| formula | space group | functional | result |
|---|---|---|---|
| hexagonal Fe4GaTe | No. 189 | r²SCAN | net spin moment 1.7 μB per atom |
| orthorhombic Ta2W2C3 | No. 26 | r²SCAN | bulk elastic modulus 329 GPa |